{"compound": "Al2SiO5 on (0001) GaN", "system": "Ga atom (bonded to 1 H at 1.83 Å and 4 N at 1.96 to 2.02 Å; bonded to the added H; 4.2 Å into the GaN from the interface at the N face (000-1) of GaN) at interstitial H (charge -1; 4.9 Å into the GaN from the interface at the N face (000-1) of GaN) in a stack", "method": "HSE06 ΔSCF", "remark": "atoms' shifts narrowly missed their lab check; one small model of the interface", "ΔE_B(Ga 2p) with respect to the mean E_B inside the GaN without the defect [eV]": -0.64}
{"compound": "a single Hf adatom at a B step (with a triangular microfacet) of Pt(111)", "method": "PBEsol", "remark": "the adatom is metastable, as it's lower once it enters or rearranges the surface", "closest Pt contact distance at the base of the step [Å]": 2.55, "Bader charge at the foot of the step [e]": 1.66, "size of the Hirshfeld local spin moment at the step foot [μB]": 0.00}
{"compound": "cubic BN (F-43m) with Si on 6.25% of the N sites (5.3×10²¹ cm⁻³)", "system": "periodic array of neutral dopants, at the undoped r2SCAN lattice, site symmetry -43m, no spin-orbit coupling", "method": "HSE06 on r2SCAN geometries", "remark": "not checked against measurements; another form is close in energy, and other methods may prefer it; its carriers are neither clearly free nor bound; the valence band edge is ill-defined", "doping-induced shift of the lowest level of the split valence band edge (majority spin) [eV]": -0.813, "spectral weight (SW) of the lowest-energy majority-spin level arising from VBM splitting [%]": 57, "dopant-induced shift ΔE of the second-lowest sublevel of the majority-spin valence-band edge [eV]": 1.902, "majority-spin spectral weight carried by the second-lowest level arising from the splitting of the valence band maximum (VBM) [%]": 37}
{"compound": "interstitial O near the interface of Al2O3 on Al0.25Ga0.75N(0001)", "system": "4.8 Å into the Al0.25Ga0.75N from interface 1, the Ga face, (0001), of Al0.25Ga0.75N against Al2O3, bonded to 2 Al + 2 Ga at charge +2, bonded to 3 Al at charge -2", "method": "HSE06", "remark": "one site in one model; the defect moves or rebonds away from this site; this method missed its lab check", "isotropic N-14 hyperfine coupling constant of the atom with the largest spin density, charge state +2 [MHz]": 13.4}
{"compound": "rutile TiO2 with 2 Y for Ti and 1 O vacancy in 8 formula units", "system": "lowest arrangement found, (110) film clamped to the lattice of IrO2, space group Cm, the ideal rutile cell's axes a ≤ b", "method": "PBEsol", "remark": "not checked against measurements; the rutile cell may be better seen as another phase, as it has trigonal-prismatic sites; the rutile cell is partly reconstructed; for one orientation of the dopants; the film keeps a shear from its dopants' order", "a-axis lattice constant [Å]": 4.548, "b [Å]": 4.825, "lattice parameter c [Å]": 3.161}
{"compound": "an extra Ag atom in amorphous HfO2", "system": "charge +1, Fermi level at mid-gap, mean over cells' lowest sites", "method": "r²SCAN", "remark": "not checked against measurements; a learned potential made the glass; the glass settled further in some cells", "solution energy relative to bulk Ag [eV]": 1.29, "solution energy relative to a free Ag atom [eV]": -1.58}
{"compound": "a-Ga-Zn-O (cation ratio Ga:Zn = 5:1)", "system": "O atom (bonded to 3 Ga; 2.85 Å from the defect) at an O vacancy holding two H (charge +2; as one H on metal and a hydroxyl; the missing O was bonded to 3 Ga; nearest metals Ga at 1.8 Å, Ga at 1.8 Å, Ga at 2.5 Å, Ga at 3.3 Å and Ga at 3.4 Å)", "method": "HSE06 on r2SCAN geometries", "remark": "such values missed their lab check; a learned potential made the glass", "¹⁷O quadrupolar coupling constant C_Q [MHz]": 4.51}
{"compound": "4H-silicon carbide", "system": "Ti–S defect pair (TiSi–SC), 4H polytype, charge +1, spin 1/2, on the quasi-cubic site of C and the quasi-cubic site of Si, about Cs symmetry, nucleus: Si with 4 C at 1.84 to 1.94 Å, 2.7 Å from the atom with the most spin, mean of 2 alike", "method": "DD-PBE0 on HSE06 geometries", "remark": "not fully relaxed", "local spin population from Voronoi analysis [electrons]": 0.020}
{"compound": "monoclinic zirconium oxide", "space_group": "P2_1/c, no. 14", "system": "N–Al defect pair (NO–AlZr), charge +1, spin 1/2, on the O site with 3 Zr at a mean 2.09 Å, about C1 symmetry, nucleus: Al with 4 O at 1.79 to 2.08 Å and 1 N at 1.93 Å, part of the defect, 1.93 Å from the atom with the most spin", "method": "PBEsol on HSE06 geometries", "remark": "this charge is never the stable one; the isotropic part lacks core polarization", "²⁷Al isotropic hyperfine coupling constant [MHz]": -25.9, "²⁷Al anisotropic hyperfine constant b (A∥ = a + 2b) [MHz]": 0.79}
{"compound": "w-ZnO:Ca with Ca at 25% of cation sites", "system": "film orientation (0001), -3% biaxial strain, Zn36Ca12O48 simulation cell, one quasi-random structure", "method": "r2SCAN+rVV10", "mean bond length around O [Å]": 1.995}
{"compound": "ordered Mg0.25Zn0.75Se", "space_group": "P-43m, no. 215", "system": "substitutional vanadium impurity at the Zn site, ordered alloy, elemental reference states for all atomic chemical potentials", "method": "HSE06", "remark": "a hybrid suits this metal reservoir poorly; not checked against measurements", "E_form (E_F at midgap) [eV]": -0.11, "q minimizing the formation energy E_f(q) at E_F = E_g/2 above the VBM [e]": 1, "defect formation energy at the valence band maximum (q = +1) [eV]": -1.43, "defect formation energy at the valence band maximum (q = 0) [eV]": -0.01}
{"compound": "a-Ga-Zn-O (cation ratio Ga:Zn = 1:2)", "system": "Ga atom (bonded to 4 O; 2.71 Å from the defect) at interstitial H (charge -1; as H on metal; nearest metals Zn at 1.7 Å, Zn at 1.7 Å, Zn at 2.6 Å, Ga at 2.7 Å and Zn at 2.7 Å)", "method": "HSE06 on r2SCAN geometries", "remark": "such values missed their lab check; a learned potential made the glass; usually not the lowest form at this charge", "gallium-71 quadrupolar coupling C_Q [MHz]": 17.2}